PBEsol on HSE06 geometries gives Ag on C's site in C [Fd-3m] (charge 0, spin 3/2, about Td symmetry) a net spin on all the Ag atoms of 0.53 electrons and a net spin on all the C atoms of 2.47 electrons.
PBEsol on HSE06 geometries gives silver substituting for silicon (Ag_Si) in 4H-SiC [P63mc] (4H structure, spin-1 center with net charge -1, h site of the Si sublattice, roughly C_3v symmetry) a net spin on all the Ag atoms of 0.34 electrons, a net spin on all the C atoms of 1.46 electrons and a net spin on all the Si atoms of 0.20 electrons.
r2SCAN on HSE06 geometries predicts that silver substituting for zirconium (Ag_Zr) in monoclinic ZrO2 (q = -2, S = 1/2, approximately C1 symmetry) has a net spin on all the Ag atoms of 0.48 electrons, a net spin on all the O atoms of 0.50 electrons and a net spin on all the Zr atoms of 0.02 electrons.
r2SCAN on HSE06 geometries predicts that silver substituting for hafnium (Ag_Hf) in ordered Hf0.5Zr0.5O2 [Pc] (spin-1/2 center of approximate C1 symmetry in the 0 charge state, polar o-phase, Hf and Zr ordered on alternate (001) planes) has a net spin on all the Ag atoms of 0.07 electrons, a net spin on all the Hf atoms of -0.01 electrons, a net spin on all the O atoms of 0.96 electrons and a net spin on all the Zr atoms of -0.02 electrons.
PBEsol on HSE06 geometries gives silver substituting for magnesium (Ag_Mg) in MgO (charge 0, spin 1/2, about D4h symmetry) a net spin on all the Ag atoms of 0.43 electrons, a net spin on all the Mg atoms of 0.01 electrons and a net spin on all the O atoms of 0.55 electrons.
PBEsol on HSE06 geometries predicts that a nitrogen–silver defect pair (N_O–Ag_Zn) in ZnO (charge state +3, total spin 1/2, point group approx. Cs) has a net spin on all the Ag atoms of 0.00 electrons, a net spin on all the N atoms of 0.68 electrons, a net spin on all the O atoms of 0.29 electrons and a net spin on all the Zn atoms of 0.03 electrons.